DFT-PBEsol predicts that monoclinic NiW₂TiSi₄ (Pm) has a ΔEf of -0.30 eV per atom.